| Compound | Space group | Case | Functional | Remark | Result |
|---|---|---|---|---|---|
| rhombohedral perovskite lanthanum aluminate | - | nitrogen atom occupying an oxygen lattice site next to a nitrogen atom occupying an oxygen lattice site, ground-state structure at each charge state q | HSE06 | rough, as the host's stress is far from linear; the supercell may bias an open shell's anisotropy; not checked against measurements | ΔE_form at ε_vol = -1.5% (hydrostatic), q = +2, E_F at VBM 189 meV; ΔE_form at ε_vol = +1.5% (hydrostatic), q = +2, E_F at VBM -193 meV; strain-induced shift in formation energy under +2% in-plane biaxial strain on (001), q = +2, E_F = E_VBM -354 meV; E_form(ε = -1%) − E_form(ε = 0), uniaxial σ ∥ [100], q = +2, E_F = E_V, lowest-energy orientation 190 meV; E_form(ε = +1%) − E_form(ε = 0), uniaxial σ ∥ [100], q = +2, E_F = E_V, lowest-energy orientation -2 meV |
| Si2N2O | Cmc21 | B on Si's site next to B on Si's site, in its lowest form at each charge | HSE06 | the supercell may bias an open shell's anisotropy; not checked against measurements | ΔE_form at ε_vol = -1.5% (hydrostatic), q = -1, E_F at VBM -214 meV; ΔE_form at ε_vol = +1.5% (hydrostatic), q = -1, E_F at VBM 236 meV; strain-induced shift in formation energy under -2% in-plane biaxial strain on (001), q = -1, E_F = E_VBM -447 meV; strain-induced shift in formation energy under +2% in-plane biaxial strain on (001), q = -1, E_F = E_VBM 597 meV; strain-induced shift in formation energy for charge state q = -1 with E_F at the valence band maximum, uniaxial stress along [100], ε = -1% -96 meV; strain-induced shift in formation energy for charge state q = -1 with E_F at the valence band maximum, uniaxial stress along [100], ε = +1% 95 meV |
| gallium antimonide-I | - | antimony-on-gallium antisite, ground-state structure at each charge state q | HSE06 | not checked against measurements | ΔE_form at ε_vol = -1.5% (hydrostatic), q = +2, E_F at VBM 104 meV; ΔE_form at ε_vol = +1.5% (hydrostatic), q = +2, E_F at VBM -98 meV; strain-induced shift in formation energy under -2% in-plane biaxial strain on (001), q = +2, E_F = E_VBM 320 meV; strain-induced shift in formation energy under +2% in-plane biaxial strain on (001), q = +2, E_F = E_VBM 128 meV; strain-induced shift in formation energy for charge state q = +2 with E_F at the valence band maximum, uniaxial stress along [110], ε = -1% 159 meV; strain-induced shift in formation energy for charge state q = +2 with E_F at the valence band maximum, uniaxial stress along [110], ε = +1% 30 meV |
| cubic gallium arsenide | - | copper atom occupying a gallium lattice site next to a tin atom occupying a gallium lattice site, ground-state structure at each charge state q | HSE06 | - | hydrostatic strain-induced shift in formation energy for charge state q = 0 at ΔV/V = -1.5% 41 meV; hydrostatic strain-induced shift in formation energy for charge state q = 0 at ΔV/V = +1.5% -41 meV; E_f(ε) − E_f(0) for charge state q = 0, biaxial strain ε = -2% in the (001) plane, most favorable orientation -20 meV; E_f(ε) − E_f(0) for charge state q = 0, biaxial strain ε = +2% in the (001) plane, most favorable orientation -166 meV; change in defect formation energy at -1% strain under uniaxial stress along [110] for charge state 0, most favorable orientation -38 meV; change in defect formation energy at +1% strain under uniaxial stress along [110] for charge state 0, most favorable orientation -43 meV |
| monoclinic hafnium oxide | - | indium atom occupying a hafnium lattice site next to a niobium atom occupying a hafnium lattice site, ground-state structure at each charge state q | HSE06 | the supercell may bias an open shell's anisotropy; not checked against measurements | ΔE_form at ε_vol = -1.5% (hydrostatic), q = +1, E_F at VBM -10 meV; ΔE_form at ε_vol = +1.5% (hydrostatic), q = +1, E_F at VBM -8 meV; strain-induced shift in formation energy under -2% in-plane biaxial strain on (001), q = +1, E_F = E_VBM -155 meV; strain-induced shift in formation energy under +2% in-plane biaxial strain on (001), q = +1, E_F = E_VBM 44 meV; strain-induced shift in formation energy for charge state q = +1 with E_F at the valence band maximum, uniaxial stress along [100], ε = -1% -27 meV; strain-induced shift in formation energy for charge state q = +1 with E_F at the valence band maximum, uniaxial stress along [100], ε = +1% 21 meV |
| 4H-silicon carbide | - | arsenic atom occupying a silicon lattice site next to a vanadium atom occupying a silicon lattice site, ground-state structure at each charge state q | HSE06 | not checked against measurements | ΔE_form at ε_vol = -1.5% (hydrostatic), q = +1, E_F at VBM 122 meV; ΔE_form at ε_vol = +1.5% (hydrostatic), q = +1, E_F at VBM -119 meV; strain-induced shift in formation energy under -2% in-plane biaxial strain on (001), q = +1, E_F = E_VBM 414 meV; strain-induced shift in formation energy under +2% in-plane biaxial strain on (001), q = +1, E_F = E_VBM -260 meV; E_form(ε = -1%) − E_form(ε = 0), uniaxial σ ∥ [100], q = +1, E_F = E_V, lowest-energy orientation 122 meV; E_form(ε = +1%) − E_form(ε = 0), uniaxial σ ∥ [100], q = +1, E_F = E_V, lowest-energy orientation -47 meV |
| B1 magnesium oxide | - | scandium atom occupying a magnesium lattice site next to an oxygen vacancy, ground-state structure at each charge state q | HSE06 | the pair may not be bound; the supercell may bias an open shell's anisotropy; not checked against measurements | ΔE_form at ε_vol = -1.5% (hydrostatic), q = +2, E_F at VBM 130 meV; ΔE_form at ε_vol = +1.5% (hydrostatic), q = +2, E_F at VBM -128 meV; ΔE_f at -2% biaxial strain in the (001) plane, lowest-energy defect orientation, q = +2, E_F = E_VBM 326 meV; ΔE_f at +2% biaxial strain in the (001) plane, lowest-energy defect orientation, q = +2, E_F = E_VBM -191 meV; E_form(ε = -1%) − E_form(ε = 0), uniaxial σ ∥ [110], q = +2, E_F = E_V, lowest-energy orientation 118 meV; E_form(ε = +1%) − E_form(ε = 0), uniaxial σ ∥ [110], q = +2, E_F = E_V, lowest-energy orientation 31 meV |
| cubic gallium phosphide | - | cadmium atom occupying a gallium lattice site next to a tellurium atom occupying a phosphorus lattice site, ground-state structure at each charge state q | HSE06 | not checked against measurements | hydrostatic strain-induced shift in formation energy for charge state q = 0 at ΔV/V = -1.5% 194 meV; hydrostatic strain-induced shift in formation energy for charge state q = 0 at ΔV/V = +1.5% -189 meV; E_f(ε) − E_f(0) for charge state q = 0, biaxial strain ε = -2% in the (001) plane, most favorable orientation 289 meV; E_f(ε) − E_f(0) for charge state q = 0, biaxial strain ε = +2% in the (001) plane, most favorable orientation -295 meV; change in defect formation energy at -1% strain under uniaxial stress along [110] for charge state 0, most favorable orientation 62 meV; change in defect formation energy at +1% strain under uniaxial stress along [110] for charge state 0, most favorable orientation -80 meV |
| low quartz (silica) | - | aluminum atom occupying a silicon lattice site next to an aluminum atom occupying a silicon lattice site, ground-state structure at each charge state q | HSE06 | not checked against measurements | hydrostatic strain-induced shift in formation energy for charge state q = 0 at ΔV/V = -1.5% 80 meV; hydrostatic strain-induced shift in formation energy for charge state q = 0 at ΔV/V = +1.5% -80 meV; change in defect formation energy at -2% biaxial strain in the (001) plane for charge state 0 281 meV; change in defect formation energy at +2% biaxial strain in the (001) plane for charge state 0 -289 meV; change in defect formation energy at -1% strain under uniaxial stress along [100] for charge state 0, most favorable orientation 28 meV; change in defect formation energy at +1% strain under uniaxial stress along [100] for charge state 0, most favorable orientation -96 meV |
| wurtzite aluminum nitride | P63mc | scandium atom occupying an aluminum lattice site next to an yttrium atom occupying an aluminum lattice site, ground-state structure at each charge state q | HSE06 | not checked against measurements | hydrostatic strain-induced shift in formation energy for charge state q = 0 at ΔV/V = -1.5% 386 meV; hydrostatic strain-induced shift in formation energy for charge state q = 0 at ΔV/V = +1.5% -376 meV; change in defect formation energy at -2% biaxial strain in the (001) plane for charge state 0 966 meV; change in defect formation energy at +2% biaxial strain in the (001) plane for charge state 0 -994 meV; change in defect formation energy at -1% strain under uniaxial stress along [100] for charge state 0, most favorable orientation 168 meV; change in defect formation energy at +1% strain under uniaxial stress along [100] for charge state 0, most favorable orientation -184 meV |
| diamond cubic Si | Fd-3m | Pt on Si's site next to interstitial Na, in its lowest form at each charge | HSE06 | the spin is unsure | ΔE_form at ε_vol = -1.5% (hydrostatic), q = +1, E_F at VBM 118 meV; ΔE_form at ε_vol = +1.5% (hydrostatic), q = +1, E_F at VBM -115 meV; ΔE_f at -2% biaxial strain in the (001) plane, lowest-energy defect orientation, q = +1, E_F = E_VBM -20 meV; ΔE_f at +2% biaxial strain in the (001) plane, lowest-energy defect orientation, q = +1, E_F = E_VBM -179 meV; E_form(ε = -1%) − E_form(ε = 0), uniaxial σ ∥ [110], q = +1, E_F = E_V, lowest-energy orientation 49 meV; E_form(ε = +1%) − E_form(ε = 0), uniaxial σ ∥ [110], q = +1, E_F = E_V, lowest-energy orientation -80 meV |